With r2SCAN on HSE06 geometries, we obtain for a nitrogen–carbon defect pair (N_O–C_O) in alpha-Al₂O₃ (R3̄c) (charge 0, spin 1/2, about C1 symmetry, nucleus: Al with 5 O at 1.85 to 2.06 Å, 2.38 Å from the atom with the most spin) (remark: the isotropic part lacks core polarization) an isotropic hyperfine parameter a for ²⁷Al of 38.9 MHz and a b(²⁷Al) = (A_∥ − A_iso)/2 of 7.23 MHz.

With PBEsol on HSE06 geometries, we obtain for a germanium-for-nitrogen substitution (Ge_N) in wurtzite AlN (charge 0, spin 1/2, about C1 symmetry, nucleus: Al with 3 N at 1.87 to 1.89 Å and 1 Ge at 2.24 Å, 2.24 Å from the atom with the most spin) (remark: the isotropic part lacks core polarization) an isotropic hyperfine parameter a for ²⁷Al of -6.42 MHz and a b(²⁷Al) = (A_∥ − A_iso)/2 of 1.84 MHz.